Computed values

AlNiCoTa (F$\bar{4}$3m, no. 216), superlattice with 1/1 periodicity | r2SCAN | theoretical bandgap energy: 0.00 eV
Sn$_2$Ir$_2$Li (Pmmn, no. 59) | HSE06 | theoretical bandgap energy: 0.00 eV
NiSrS$_3$ (P6$_3$/mmc, no. 194) | OFR2 | theoretical bandgap energy: 0.00 eV
InAlMn$_6$Cr$_4$ (P4/mmm, no. 123), superlattice with 1/1 periodicity | MS2 | theoretical bandgap energy: 0.00 eV
SnNi$_6$Sb (Fm$\bar{3}$m, no. 225), superlattice with 1/1 periodicity | MS2 | theoretical bandgap energy: 0.00 eV
SnCoCuAu (Pmmm, no. 47) | r2SCAN | theoretical bandgap energy: 0.00 eV
Fe$_4$Mn$_2$SiGe (P4/mmm, no. 123), superlattice with 1/1 periodicity | PBEsol+DMFT | theoretical bandgap energy: 0.00 eV
Bi$_2$Pt$_2$Rb$_3$CsSb$_2$ (Cm, no. 8), superlattice with 2/2 periodicity | PBE0 | theoretical bandgap energy: 1.67 eV
CoScBC (Pmm2, no. 25), superlattice with 1/1 periodicity | HISS | theoretical bandgap energy: 0.00 eV
Ga$_2$In$_2$P$_2$AsSb (P$\bar{4}$, no. 81), superlattice with 2/2 periodicity | N12-SX | theoretical bandgap energy: 1.24 eV
Al$_3$Ni$_2$CoRu$_2$ (R3m, no. 160) | LDA | theoretical bandgap energy: 0.00 eV
TiTaCN (C2/m) | r2SCAN | theoretical bandgap energy: 0.00 eV
GaAlSeS, sheet, two layers, parallel, Se over Se | HSE06+D3 | theoretical bandgap energy: 2.30 eV
Sr2Ni4GaGe (Pmm2), 1 + 1 superlattice | PBEsol | theoretical bandgap energy: 0.00 eV
RuPdBaGe$_2$ (I$\bar{4}$m2, no. 119) | r2SCAN | theoretical bandgap energy: 0.00 eV
CoCu2 (Cmcm) | HSE06 | theoretical bandgap energy: 0.00 eV
Ni$_2$Ru$_3$Y (P6/mmm, no. 191) | MS-B86bl | theoretical bandgap energy: 0.00 eV
TiGeO$_4$ (I4$_1$/amd, no. 141) | QSGW | theoretical bandgap energy: 5.55 eV
BiCuPtBa$_2$Sb (P$\bar{6}$m2, no. 187), superlattice with 1/1 periodicity | rSCAN | theoretical bandgap energy: 0.00 eV
In3GaTeSeS2 (Pm), 1/1 superlattice | HSE06 | theoretical bandgap energy: 1.43 eV
Zn$_2$SiGeP$_4$ (Pm, no. 6), superlattice with 1/1 periodicity | r2SCAN | theoretical bandgap energy: 0.00 eV
tin disulfide (SnS$_2$) (I$\bar{4}$2d, no. 122) | HSE06 | theoretical bandgap energy: 3.00 eV; vs lab value: SnS2 (P-3m1): band gap = 2.22 eV (single crystal, n-type, grown by chlorine vapor transport)
PdCuHf$_2$ (Pmm2, no. 25), superlattice with 3/3 periodicity | HSE06 | theoretical bandgap energy: 0.00 eV
aluminum monosulfide (AlS) (I4/mmm, no. 139) | PBE0 | theoretical bandgap energy: 1.88 eV